Computed values

Calculations on free-electron attachment to gas-phase Si(NC4H8) producing the atomic silicon anion and neutral NC4H8 (ligand: pyrrolidino) with ωB97M-V//ωB97X-D3(BJ) (remark: not checked against measurements) yield a thermochemical threshold energy at 0 K of 2.60 eV.
With PBEsol ΔSCF on r2SCAN+rVV10 geometries, we obtain for an O atom (bonded to C and Si; one of 3 alike) of intact adsorbed Si(OEt)4 on clean α-Al2O3(0001) surface (surface concentration Γ = 0.73 nm⁻²) (remark: its lab check passed, but had no case like this) a core-level O 1s binding energy (from the vacuum level of the adsorbate-free surface, calibrated to one measured line) of 538.08 eV and a core-level O 1s binding-energy shift (relative to the substrate's own line) of 2.62 eV.
Calculations on the reaction AlCl(NH2)2(g) + e⁻ → Al(NH2)2⁺(g) + Cl⁻(g) + e⁻ with B2GP-PLYP-D3(BJ)//ωB97X-D3(BJ) (remark: not checked against measurements) yield a thermochemical threshold energy at 0 K of 8.29 eV.
Calculations on a Pca2_1 HfO2 (001) slab in vacuum (6 cation layers) (c as polar axis, positive polar surface decorated with Cl⁻ and negative one with H⁺, areal density 1 per 26 Å² each) with HSE06 on r2SCAN+rVV10 geometries (remark: not checked against measurements; sensitive to the arrangement of H; the k-mesh can miss a band edge) yield an ionisation energy (polarization's positive face) of 7.60 eV, an ionisation energy (polarization's negative face) of 7.14 eV, an electron affinity (polarization's positive face) of 2.65 eV, an electron affinity (polarization's negative face) of 2.20 eV and a calculated band gap (counting any surface states) of 4.95 eV.
Calculations on the gas-phase reaction WO3 → WO2 + O with PBE0-D3(BJ) (remark: not checked against measurements) yield a bond dissociation enthalpy at 298 K of 583.5 kJ/mol and a reaction entropy at 298 K and 1 bar of 145 J/(mol K).
With optB88-vdW//rev-vdW-DF2, we obtain for the reaction Ru(PhEt)(chd)* → Ru(cyclo[C(CHCH3)CHCHCHCHCH])(chd)* + H* on Ru(0001) precovered with 7.5 NH per nm² (1.59 nm² cell, PhEt: ethylbenzene, chd: 1,3-cyclohexadiene) (remark: the same calculation in rev-vdW-DF2 missed its lab check on clean surfaces' barriers; any barrier to entering the layer is left out) an energy of the transition state relative to the gas-phase reactant of -0.29 eV.
With transition-state theory on HSE06-D3(BJ)//r2SCAN+rVV10, we obtain for the reaction Si-H* + SiCl4 → Si-SiCl3* + HCl (ligand exchange on a hydrogen-ended surface) on Si(111) with all top-layer Si atoms singly H-terminated (in-plane supercell area of 1.15 nm²) (remark: not checked against measurements) a log10 of the rate of crossing the barrier in s⁻¹ (from the gas at 1 Torr, per free site, 100 °C) of -28.0, a log10 of the rate of crossing the barrier in s⁻¹ (from the gas at 1 Torr, per free site, 200 °C) of -21.6, a log10 of the rate of crossing the barrier in s⁻¹ (from the gas at 1 Torr, per free site, 300 °C) of -17.4, a log10 of the rate of crossing the barrier in s⁻¹ (from the gas at 1 Torr, per free site, 400 °C) of -14.4, a log10 of the rate constant of crossing the barrier in s⁻¹ (from the adsorbed state, 100 °C) of -21.9 and a log10 of the rate constant of crossing the barrier in s⁻¹ (from the adsorbed state, 200 °C) of -14.5.
Calculations on TiBr4 adsorbed on methyl-terminated amorphous SiO2 with residual OH (2.8 Si-CH3 and 1.4 OH per nm²), a model of SiOCH (surface cell area 1.45 nm², p = 10 Pa) with transition-state theory on HSE06-D3(BJ)//r2SCAN+rVV10 (remark: not checked against measurements; one patch of a glass that a learned potential made; the slab may have a lower form) yield a log10 of the equilibrium fractional coverage by the intact molecule, ignoring reactions (250 °C) of -7.1.
Calculations on a Si atom (in C3H9Si; bonded to 3 C, and to O of the surface) of the adsorbed product of the step SiMe3(NMe2) → SiMe3* + NMe2* on bare wurtzite ZnO(10-10) (coverage 0.75 per nm²) with PBEsol ΔSCF on r2SCAN+rVV10 geometries (remark: its lab check passed, but had no case like this; the product may have lower forms) yield a core-level Si 2p3/2 binding energy (from the vacuum level of the adsorbate-free surface, calibrated to one measured line) of 106.23 eV.
With r2SCAN + SOC, we obtain for Ir2P (space group Fm-3m) (remark: not checked against measurements; the lattice has imaginary phonons at 295 K in one or more functionals) a product ρλ of resistivity and mean free path (constant mean free path) of 9.42 ×10⁻¹⁶ Ω m².
Calculations on the reaction N-H* + N-AlMe2* → (N)2AlMe* + CH4 (later ligand exchange; following N-H* + AlMe3 → N-AlMe2* + CH4; the grafted Al is bonded to one N and one NH2 of the surface) on AlN(10-10) passivated with NH2 on Al and H on N, one on each top-layer atom (A = 0.93 nm² per surface cell) with r2SCAN+rVV10 (remark: this method missed its lab check on barriers; a higher saddle may lie on the way; a lower path may exist) yield an activation barrier of 1.55 eV and a reverse barrier (from the adsorbed products) of 0.97 eV.
Calculations on an O atom (in HMgO; bonded to H and Mg, and to Zn of the surface) of the adsorbed product of the step O-Mg(C5H5)* + H2O → O-Mg(OH)* + CpH (earlier: MgCp2 binds at O-H and loses Cp as CpH) on amorphous InGaZnO4 with 6.9 OH per nm² (coverage 0.86 per nm²) with r2SCAN+rVV10 (remark: one small patch, and a learned potential made the glass; the surface is metastable, as it has a lower form; the product may have lower forms) yield a bond length O-H of 0.97 Å, a bond length O-Mg of 1.99 Å, a bond length O-Zn (to the surface) of 2.02 Å and a height above the adsorbate-free surface's top heavy atom of 0.0 Å.
With rev-vdW-DF2, we obtain for Rh(cod)Cp adsorbed on Rh(211) (cod: 1,5-cyclooctadiene) a zero-point energy change on adsorption of -0.17 eV, a net Bader charge on the adsorbate of -0.20 e, a work function change on adsorption (one adsorbate per 1.78 nm²) of -0.88 eV and a highest harmonic wavenumber of the adsorbate of 3045 cm-1.
With DD-RSH-CAM, we obtain for a P_Ga center in CuAu-I Ga0.5Al0.5As (chemically ordered alloy) a distance from the P atom to its nearest neighbour, As (charge +2) of 2.36 Å, a displacement of the P atom from the lattice site (charge +2) of 0.01 Å, a distance from the P atom to its nearest neighbour, As (charge +1) of 2.41 Å, a displacement of the P atom from the lattice site (charge +1) of 0.01 Å, a distance from the P atom to its nearest neighbour, As (charge 0) of 2.34 Å and a displacement of the P atom from the lattice site (charge 0) of 1.36 Å.
Calculations on Cu2Sc (space group I4/mmm) with RPBE (remark: not checked against measurements) yield a product ρλ of resistivity and mean free path (constant mean free path, along a) of 13.7 ×10⁻¹⁶ Ω m², a product ρλ of resistivity and mean free path (constant mean free path, along c) of 15.3 ×10⁻¹⁶ Ω m² and a product ρλ of resistivity and mean free path (constant mean free path, averaged over directions) of 14.2 ×10⁻¹⁶ Ω m².
With r2SCAN, we obtain for an ordered substitutional alloy with B occupying 1/8 of the Ga sites in GaAs (space group F-43m) (Ga7BAs8 (F-43m), uncharged cell, stretched in the [111] direction with all other strains free to relax) a transverse strain (along [1-10], at 1% tensile strain) of -0.2 %, a transverse strain (along [1-10], at 2.5% tensile strain) of -0.4 %, a transverse strain (along [1-10], at 5% tensile strain) of -0.8 %, a transverse strain (along [1-10], at 7.5% tensile strain) of -1.0 %, a transverse strain (along [1-10], at 8.8% tensile strain) of -1.1 % and a transverse strain (along [1-10], at 10% tensile strain) of -1.2 %.
With r2SCAN-D4/SMD//B3LYP-D4 with no outer waters, we obtain for the aqueous conversion of [Si(C6H6O7)(OH)2(H2O)] (trigonal bipyramidal, singlet, ligand bound by 1 alcohol O and 1 carboxyl O, protonated at carboxyl O ×2) to [Si(C6H7O7)(OH)3] (tetrahedral, singlet, ligand bound by 1 alcohol O, protonated at carboxyl O ×3) (balanced by liquid water; ligand, in any protonation state: citrate) (remark: not checked against measurements) a standard Gibbs energy change at 25 °C of 4.2 kJ/mol.
Calculations on the second transition state in the aqueous cleavage of the Si-Ge bond of Si(GeH3)(OH)2-GeH3 (a cluster model of SiGe) by NH3 (3 further explicit waters, etchant at 1 mol/L, associative path; at this point: Si-Ge breaks) with B3LYP-D4/C-PCM (remark: the vibrations don't confirm a saddle) yield a Si-Ge distance (bond to the leaving group) of 3.439 Å and a magnitude of the imaginary frequency of 14 cm-1.
With B2GP-PLYP-D3(BJ)//ωB97X-D3(BJ), we obtain for the Fe(CO) + I⁻ channel of DEA to gaseous FeI(CO) (remark: not checked against measurements; a ground state's spin is unsure) a thermochemical threshold energy at 0 K of 0.86 eV.
With r2SCAN+rVV10, we obtain for wurtzite AlN with 16.7% Zn and 16.7% Zr on the cation sublattice ((0001) thin film under 0% biaxial strain, one quasirandom Al32Zn8Zr8N48 supercell) (remark: not checked against measurements) a lattice constant a of 3.221 Å and a lattice constant c of 5.060 Å.
Calculations on the reaction Cl* + H* → HCl(g) (recombinative desorption) at neighbouring atoms of two dimers in one row (Si-Cl and Si-H) on otherwise clean Si0.5Ge0.5(001)(2×1) of an unrelaxed epilayer lattice-locked to silicon, −2.0% biaxial strain (A = 2.36 nm² per surface cell) with r2SCAN+rVV10 (remark: one random arrangement of the alloy; the saddle may be that of another motion) yield a zero-point correction to the activation barrier of -0.05 eV.
Calculations on an In atom (neighbours O at 2.07, 2.08 and 2.12 Å; H at 1.76 Å; nearest metal Ga at 3.28 Å; 1.76 Å from the defect) at an O vacancy holding two H (charge +2; as one H on metal and a hydroxyl; the missing O was bonded to 2 In and 1 Ga; nearest metals In at 2.1 Å, In at 2.4 Å, Ga at 2.4 Å, Ga at 3.2 Å and Zn at 3.5 Å) in amorphous indium gallium zinc oxide with an atomic ratio of In:Ga:Zn = 3:1:2 with LAK on r2SCAN geometries (remark: such values missed their lab check, which had only other elements; a learned potential made the glass) yield a quadrupole coupling C_Q of ¹¹⁵In of -154 MHz and a field-gradient asymmetry η of 0.87.
With PBE0-D3(BJ)/SMD//B3LYP-D4 with no outer waters, we obtain for the aqueous ligand substitution [GeF2(OH)3]⁻ + HF → [GeF3(OH)2]⁻ + H2O (remark: not checked against measurements, and ωB97M-V/SMD's mean absolute error on binding constants is 8.1 log units) a log10 of the equilibrium constant at 25 °C of 5.5.
With PBEsol, we obtain for anatase (TiO2)_8 containing 1 substitutional Hf at Ti positions (pseudomorphic (001) layer, equibiaxial strain +2%, crystal symmetry P2) (remark: not checked against measurements) a strain energy relative to the stress-free cell of 23.0 meV per formula unit and a mean in-plane stress (positive if tensile) of 5.1 GPa.